(101) surface of α-cristobalite SiO2 at a coverage of 4.9 OCH3 nm⁻², reaction BuSH → SBu* + H* (by S-H scission, opening one of the surface's Si-O bonds; BuSH = butanethiol), lateral cell area 1.63 nm², under 10 Pa of gas
functional: transition-state theory on optB88-vdW//r2SCAN+rVV10
remark: r2SCAN+rVV10 missed its lab check on sticking probabilities; the product can fall back, so it assumes a further step that takes 1 s; with estimated vibrations
log10(r_net / s⁻¹) per site at 150 °C, competing reactions neglected: -27.7
log10(r_net / s⁻¹) per site at 250 °C, competing reactions neglected: -25.2
log10(r_net / s⁻¹) per site at 350 °C, competing reactions neglected: -23.6
log10(r_net / s⁻¹) per site at 450 °C, competing reactions neglected: -22.4

lutetium nickel carbide Lu4Ni13C4 (space group #65), DFT-r2SCAN optimised structure, c0 < a0 < b0
functional: PBEsol
a-axis ρ₀λ figure of merit in the constant-mean-free-path approximation: 24.5 ×10⁻¹⁶ Ω m²
b-axis ρ₀λ figure of merit in the constant-mean-free-path approximation: 22.2 ×10⁻¹⁶ Ω m²
ρ₀λ product along c (constant mean free path approximation): 27.5 ×10⁻¹⁶ Ω m²
resistivity-mean free path product ρλ in the constant-λ approximation (from the orientationally averaged conductivity): 24.5 ×10⁻¹⁶ Ω m²

[Al(C5H8NO4)(OH)(H2O)4]+ in aqueous media, octahedral, singlet, ligand bound by 1 carboxyl O, protonated at amine N; ligand, in any protonation state: L-glutamate
functional: B3LYP-D4/C-PCM with no outer waters
Al–O_carboxyl bond distance: 1.914 angstrom
Al–O distance to the hydroxido ligand: 1.787 angstrom
min. Al–water bond length: 1.934 angstrom
longest Al–O(aqua) distance: 1.975 angstrom

monoclinic Ga2O3, substitutional lithium on the gallium site (Li_Ga), orientational average, q = -2 defects at 1x10^20 cm^-3 on fourfold (tetrahedral) Ga sites, ignoring scattering from mobile carriers
functional: r2SCAN + T-matrix and Boltzmann transport
remark: this method missed its lab check on dopants that give free carriers; the change in the bonds probably reaches beyond the atoms calculated
lattice thermal conductivity κL at 300 K in the mass-only approximation for defect scattering: 17.8 W/(m K)

wurtzite CdS (space group #186), substitutional arsenic on the sulfur site (As_S)
functional: HSE06
remark: not checked against measurements
(+3/+1) transition level above the valence band: 0.48 eV
(+3/+1) transition level below the conduction band: 1.75 eV
(+1/0) donor level above the valence band: 0.54 eV
(+1/0) donor level below the conduction band: 1.68 eV
(0/−1) acceptor level above the valence band: 1.01 eV
(0/−1) acceptor level below the conduction band: 1.22 eV
observed: CdS (P63mc): defect level above the valence band 750 meV (for As, acceptor)

gas-phase reaction ZnH(OtBu) → ZnH(OH) + Me2C=CH2
functional: transition-state theory on r2SCAN-D4//PBE0-D3(BJ)
remark: not checked against measurements
log10(k∞/s⁻¹) at 200 °C: -11.5
log10(k∞/s⁻¹) at 300 °C: -7.0
log10(k∞/s⁻¹) at 400 °C: -3.8

F_i in a-Ga-Zn-O (Ga:Zn = 2:1), site occupied as fluoride at defect charge -1, F shared by two Ga cations 1.93 and 1.99 Å away, electron chemical potential at the CBM, ½F2 reference state
functional: HSE06
remark: a learned potential made the glass; not checked against measurements; one site in one model
formation energy in charge state -1: -3.46 eV

rock salt AlN with Be on 6.25% of the cation sites and compensating vacancies on 2.08% of the N sites, stress-free, one quasi-random Al45Be3N47 cell
functional: PBEsol
remark: not checked against measurements
a lattice parameter: 4.038 angstrom

silyl-transfer reaction Al(CH3)2Cl + SiHCl3 → Al(SiCl3)(CH3)2 + HCl in the gas phase
functional: ωB97X-D3(BJ)
ΔS of reaction at 1 bar and 298 K: -11.3 J/(mol K)
zero-point energy correction to the reaction enthalpy: -7.4 kJ/mol

rutile SnO2 (space group P42/mnm), Sc on Sn's site, charge -1, no free-carrier scattering, 1e20 defects/cm³, 300 K, relaxation-time approximation
functional: r2SCAN + T-matrix and Boltzmann transport
remark: this method missed its lab check on dopants that give free carriers; the defect's scattering is probably a little low
phonon frequency at 50% cumulative lattice thermal conductivity: 2.8 THz
mean free path below which phonons carry 50% of the heat: 81 nm

bulk Mo (space group Im-3m), etch reaction Mo(s) + Hhfac(g) → Mo(hfac)(g) + 0.5 H2(g)
functional: RPBE//r2SCAN+rVV10
remark: only r2SCAN+rVV10 has a lab check's verdict
overall ΔE per removed atom: 3.80 eV

amorphous In-Ga-Zn oxide (In:Ga:Zn = 1:1:2), O atom (bonded to 1 In and 3 Zn; 2.80 Å from the defect) at interstitial H (charge -1; as H on metal; nearest metals Zn at 1.8 Å, In at 1.9 Å, Zn at 2.9 Å, Ga at 3.0 Å and Zn at 3.2 Å)
functional: r2SCAN
remark: not checked against measurements; a learned potential made the glass; usually not the lowest form at this charge; without the cell's charged background, about 0.2 eV higher per unit of positive charge; with the core hole its sign may differ
ΔEB(O 1s, initial state) with respect to the pristine-film O average: -0.34 eV
initial-state contribution to the O 1s binding energy shift, referenced to the same atom with no defect present: -0.21 eV